First-principles data

* gas-phase atomization of MoS to Mo + S: ωB97M-V//ωB97X-D3(BJ) (remark: not checked against measurements) BDE(0 K) 3.65 eV
* reaction P(OH)3(g) → P(OH)2(g) + OH(g): PBE0-D3(BJ)//ωB97X-D3(BJ) (remark: not checked against measurements) BDE(0 K) 4.33 eV
* gas-phase dissociation Te(NHMe)2 → Te(NHMe) + NHMe: B2GP-PLYP-D3(BJ)//ωB97X-D3(BJ) (remark: not checked against measurements) BDE(0 K) 2.01 eV
* splitting of a free AsOBr2 molecule into neutral AsBr2 and O fragments: PBE0-D3(BJ)//ωB97X-D3(BJ) (remark: not checked against measurements) BDE(0 K) 3.30 eV
* gas-phase dissociation MeNHNH2 → N2H3 + CH3, parent molecule: methylhydrazine: PBE0-D3(BJ)//ωB97X-D3(BJ) (remark: not checked against measurements) BDE(0 K) 2.64 eV
* gas-phase dissociation 4-MeC6H4NH2 → C6H6N (SMILES Nc1cc[c]cc1) + CH3, parent molecule: 4-methylaniline: PBE0-D3(BJ)//ωB97X-D3(BJ) (remark: not checked against measurements) BDE(0 K) 4.36 eV
* gas-phase dissociation GeMe3(NC4H8) → GeMe2(NC4H8) + CH3, ligand: pyrrolidino: ωB97M-V//ωB97X-D3(BJ) (remark: not checked against measurements) BDE(0 K) 3.32 eV
* the gas-phase dissociation V(NH2) → V + NH2: r2SCAN-D4//ωB97X-D3(BJ) (remark: not checked against measurements; a ground state's spin is unsure) BDE(0 K) 3.96 eV
* gas-phase dissociation SnH2(thf) → SnH(thf) + H, thf: tetrahydrofuran: ωB97M-V//ωB97X-D3(BJ) (remark: not checked against measurements) BDE(0 K) 2.77 eV
* the gas-phase dissociation As(O)H2 → As(O)H + H: ωB97M-V//ωB97X-D3(BJ) (remark: not checked against measurements) BDE(0 K) 1.64 eV
* NF–NF bond cleavage in gas-phase N2F2, parent molecule: difluorodiazene: B2GP-PLYP-D3(BJ)//ωB97X-D3(BJ) (remark: not checked against measurements) BDE(0 K) 3.73 eV
* the gas-phase dissociation AcOH → HOCO + CH3, parent molecule: acetic acid: B2GP-PLYP-D3(BJ)//ωB97X-D3(BJ) (remark: not checked against measurements) BDE(0 K) 3.96 eV
* reaction In(OH2)(g) → In(g) + H2O(g): r2SCAN-D4//ωB97X-D3(BJ) (remark: not checked against measurements) BDE(0 K) 0.16 eV
* the gas-phase dissociation tBuNH2 → (CH3)2CNH2 + CH3, parent molecule: tert-butylamine: r2SCAN-D4//ωB97X-D3(BJ) (remark: not checked against measurements) BDE(0 K) 3.03 eV
* splitting of a free YH3 molecule into neutral YH2 and H fragments: B2GP-PLYP-D3(BJ)//ωB97X-D3(BJ) (remark: not checked against measurements) BDE(0 K) 2.96 eV
* splitting of a free NHCl2 molecule into neutral NCl2 and H fragments: r2SCAN-D4//ωB97X-D3(BJ) (remark: not checked against measurements) BDE(0 K) 3.06 eV
* the gas-phase dissociation Ni(CO)2(SMe2) → Ni(CO)(SMe2) + CO: ωB97M-V//ωB97X-D3(BJ) (remark: not checked against measurements) BDE(0 K) 1.30 eV
* gas-phase dissociation Rh(Me-amd)(CO)2 → Rh(Me-amd)(CO) + CO, Me-amd: N,N'-dimethylacetamidinato: B2GP-PLYP-D3(BJ)//ωB97X-D3(BJ) (remark: not checked against measurements) BDE(0 K) 2.38 eV
* the gas-phase dissociation MoCp2Cl2 → MoCp2Cl + Cl: r2SCAN-D4//ωB97X-D3(BJ) (remark: not checked against measurements) BDE(0 K) 2.95 eV
* reaction Mg(OAc)2(g) → Mg(OAc)(g) + OAc(g): ωB97M-V//ωB97X-D3(BJ) (remark: not checked against measurements) BDE(0 K) 5.68 eV
* the gas-phase dissociation Ga(SiMe3)Cl2 → Ga(SiMe3)Cl + Cl: PBE0-D3(BJ)//ωB97X-D3(BJ) (remark: not checked against measurements) BDE(0 K) 4.27 eV
* gas-phase dissociation AlCl2(NHtBu) → AlCl2 + NHtBu: PBE0-D3(BJ)//ωB97X-D3(BJ) (remark: not checked against measurements) BDE(0 K) 4.08 eV
* reaction BF(NH2)2(g) → BF(NH2)(g) + NH2(g): PBE0-D3(BJ)//ωB97X-D3(BJ) (remark: not checked against measurements) BDE(0 K) 5.42 eV
* the gas-phase dissociation CHFClI → CHClI + F: ωB97M-V//ωB97X-D3(BJ) (remark: not checked against measurements) BDE(0 K) 4.57 eV